| crystal | space group | method | result |
|---|---|---|---|
| Fe<sub>2</sub>Al | I4/mmm, tetragonal | r²SCAN | Fe 3d PDOS per atom integrated over occupied states 6.8; centre of gravity of the occupied Fe 3d states with respect to the Fermi energy -2.60 eV; Al 3p PDOS per atom integrated over occupied states 2.6; centre of gravity of the occupied Al 3p states with respect to the Fermi energy -3.89 eV |
| Sr<sub>6</sub>FeIr<sub>2</sub>O<sub>12</sub> | C2/m, monoclinic | r2SCAN+U | Fe 3d PDOS per atom integrated over occupied states 5.7; centre of gravity of the occupied Fe 3d states with respect to the Fermi energy -6.58 eV; Ir 5d PDOS per atom integrated over occupied states 6.5; centre of gravity of the occupied Ir 5d states with respect to the Fermi energy -4.43 eV; O 2p PDOS per atom integrated over occupied states 5.2; centre of gravity of the occupied O 2p states with respect to the Fermi energy -3.60 eV |
| Eu3ZnNb2O9 | P-3m1 | r²SCAN | Nb 4d PDOS per atom integrated over occupied states 2.6; VBM-referenced center of mass of the occupied Nb 4d partial DOS -6.78 eV; O 2p PDOS per atom integrated over occupied states 4.9; VBM-referenced center of mass of the occupied O 2p partial DOS -5.33 eV |
| CsHg<sub>2</sub>AuCl<sub>8</sub> | P-1, triclinic | r2SCAN+rVV10 | Cs 5p PDOS per atom integrated over occupied states 6.0; VBM-referenced center of mass of the occupied Cs 5p partial DOS -6.34 eV; Hg 5d PDOS per atom integrated over occupied states 9.9; VBM-referenced center of mass of the occupied Hg 5d partial DOS -5.43 eV; Au 5d PDOS per atom integrated over occupied states 9.0; VBM-referenced center of mass of the occupied Au 5d partial DOS -3.53 eV |
| CaYAg<sub>3</sub> | Cmcm, orthorhombic | r²SCAN | Y 4d PDOS per atom integrated over occupied states 2.0; centre of gravity of the occupied Y 4d states with respect to the Fermi energy -2.08 eV; Ag 4d PDOS per atom integrated over occupied states 9.8; centre of gravity of the occupied Ag 4d states with respect to the Fermi energy -5.13 eV |
| TmZnSn<sub>2</sub> | P4/nmm, tetragonal | r²SCAN | Sn 5p PDOS per atom integrated over occupied states 2.9; centre of gravity of the occupied Sn 5p states with respect to the Fermi energy -2.89 eV |
| Y<sub>6</sub>ZnTe<sub>2</sub> | Pnma, orthorhombic | r2SCAN+rVV10 | Te 5p PDOS per atom integrated over occupied states 4.5; centre of gravity of the occupied Te 5p states with respect to the Fermi energy -4.20 eV |
| TlCuInF<sub>6</sub> | Imma, orthorhombic | r2SCAN+U | Tl 6s PDOS per atom integrated over occupied states 1.9; VBM-referenced center of mass of the occupied Tl 6s partial DOS -2.37 eV; Tl 6p PDOS per atom integrated over occupied states 0.3; VBM-referenced center of mass of the occupied Tl 6p partial DOS -2.82 eV; Cu 3d PDOS per atom integrated over occupied states 9.1; VBM-referenced center of mass of the occupied Cu 3d partial DOS -2.91 eV |